- Ag (elemental silver) (space group Fm3̄m), Be substituting for Ag at an intrinsic stacking fault (ISF) on (111): r2SCAN (VASP) (remark: not checked against measurements) segregation energy at the site closest to the fault plane (negative = bound) -0.005 eV
- an extra La atom in amorphous AlN, charge +3, mean over cells' lowest sites: r2SCAN (remark: this method missed its lab check; a learned potential made the glass) d_min(La–X), X = any neighbouring atom 2.39 Å
- H interstitial in amorphous In-Zn-O (In:Zn = 1:3), q = -1, O–H group with O–Zn = 1.91, 1.93 Å and H···O = 1.72 Å to the next O: r2SCAN (remark: a learned potential made the glass; this method's wavenumbers just missed their lab check) ω(O-H), harmonic stretch 3372 1/cm, interatomic distance of the O–H bond 0.981 Å, QTAIM charge of H 0.61 e
- gaseous Mo(CO)2(N2), name: dicarbonyl(dinitrogen)molybdenum: binary-encounter-Bethe (BEB) theory on Hartree-Fock orbitals with an ωB97M-V threshold (remark: not checked against measurements; Hartree-Fock's electronic state may differ from DFT's) maximum total ionisation cross section by electron impact 14.5 Å², E(σ_max) for electron-impact ionization 82 eV
- amorphous SiOC (9 at.% C, no H, modeled as Si₄₂C₁₀O₆₄), one Xe atom, diffusion bottleneck of a single cell, in an Si12C1O11 ring, centered 2.75 Å from the closest atom of the guest-free glass, closest contact d(Xe–O) = 2.95 Å: rev-vdW-DF2 on r2SCAN+rVV10 geometries (remark: not checked against measurements; the glass is a bond-switching model; the top is approximate, as no saddle converged) Ea for permeation (highest transition state on the easiest route through the glass vs. the free gas) 0.44 eV, energy barrier for diffusion along the easiest path through the glass (highest point minus lowest-energy site) 0.82 eV
- Mo(EtCp) adsorbed on Mo(110): rev-vdW-DF2 (remark: this method missed its lab check) formation energy relative to Mo(s), CH₄(g) and H₂(g) 5.65 eV
- otherwise H-saturated Si(110) surface, band of the rock of CH3 bonded to Si (mixed with the wag of SiH2 bonded to C and Si; Si-C stretch of CH3 bonded to Si; the lower in wavenumber of 2 such; one mode per cell) at the reacting site after the step SiH3CH3(g) → SiH2CH3* + H* (at two bonded surface atoms (bare Si and bare Si)), 1.3 nm² supercell: r2SCAN+rVV10 (remark: the product may have lower forms) fraction of the band's vibrational character from the assigned motion 40 %
- low quartz (silicon dioxide), point defect Nᵢ, charge 0, spin 1/2, about C1 symmetry, nucleus: Si with 3 O at 1.60 Å and 1 N at 1.74 Å, 2.56 Å from the atom with the most spin: r2SCAN on HSE06 geometries (remark: the isotropic part lacks core polarization) isotropic part of the ²⁹Si hyperfine tensor 23.7 MHz, ²⁹Si anisotropic HFCC A_aniso (A∥ = A_iso + 2A_aniso) 0.79 MHz
- third transition state in the aqueous cleavage of the Al-O bond of Al(OH)2(H2O)-OSi(OH)3 (a cluster model of a silicate of Al) by NH3, 3 further explicit waters, etchant at 1 mol/L, a path on which the metal first binds the new group; at this point: Al-O breaks: B3LYP-D4/C-PCM Al–O(leaving group) distance 2.795 Å, magnitude of the imaginary vibrational frequency 79 1/cm
- negative-ion formation pathway La(SH) + e⁻ → SH⁻ + La in the gas phase: PBE0-D3(BJ)//ωB97X-D3(BJ) (remark: not checked against measurements; an atom's spin-orbit lowering may be too small) thermochemical reaction threshold ΔE(0 K) 1.62 eV
- bond scission of adsorbed Ta(CH₂)(CH₃) that gives Ta(CH₃)* and CH₂* on the Al-terminated (110) surface of Al₃Ta: harmonic transition-state theory on r2SCAN+rVV10//rev-vdW-DF2 (remark: the same calculation in rev-vdW-DF2 missed its lab check on barriers; the saddle has no imaginary mode on a rigid slab) log₁₀ of the forward rate constant kf (s⁻¹) at 200 °C 0.8, log₁₀ of the forward rate constant kf (s⁻¹) at 300 °C 2.9, log₁₀ of the forward rate constant kf (s⁻¹) at 400 °C 4.4, common logarithm of the rate constant of the back reaction in s⁻¹ per site, at 300 °C and unit coverages 11.6
- a regular Zn-O bond near the interface of amorphous Al2O3 on amorphous InGa3Zn2O8, 0.5 Å into the amorphous InGa3Zn2O8 from interface 2, total charge 0, reaction: Zn-O + H2 → Zn-H + H-O: HISS (remark: one path at one site in one model; the H2 is bound to the site; not checked against measurements) activation energy of the reverse reaction 0.28 eV
- hydrolytic cleavage of the silicon–carbon bond in Si(OH)F₂-CH₂SiH₃ (a molecular model for SiC or SiCO) by liquid water, associative pathway in pure water, 3 extra explicit H2O: r2SCAN-D4/SMD//B3LYP-D4 (remark: this method missed its lab check) Gibbs free energy of the reactant complex relative to the separated reactants at 25 °C 7.9 kJ/mol, G(adduct intermediate) − G(separated reactants) at 25 °C 29.8 kJ/mol, G(TS2) − ΣG(isolated reactants) for Si–C breaking with 2 H transfers at 25 °C 143.6 kJ/mol, ΔG(separated reactants → product complex) at 25 °C -71.7 kJ/mol
- polar orthorhombic (Pca21) ZrO2 with In on 3.12% of the cation sites and Ta on 3.12% of the cation sites, stress-free, one quasi-random Zr30InTaO64 cell: r2SCAN+rVV10 effective coordination number of oxygen 3.4, average length of bonds to O 2.141 Å
- pristine tungsten (110) substrate, surface W atom (bonded to 10 W, and to O of the adsorbate; level with the adsorbate-free surface's top heavy atom; one of 2 alike) beside intact adsorbed acetone, at a coverage of 0.88/nm²: r2SCAN on r2SCAN+rVV10 geometries ground-state Bader charge of W 0.24 e, net Bader charge of the core-ionized tungsten atom, core-hole charge included -0.32 e, difference between the highest and lowest initial-state W 4f7/2 shifts of like atoms 0.13 eV
- gaseous Mo(PF3)3, name: tris(trifluorophosphine)molybdenum: ωB97M-V//ωB97X-D3(BJ) proportion of Mo 4d character in the vertically ionised molecular orbital 77 %, proportion of P 3p character in the vertically ionised molecular orbital 10 %, proportion of F 2p character in the vertically ionised molecular orbital 8 %, √⟨r²⟩ of the orbital emptied upon vertical ionization 1.6 Å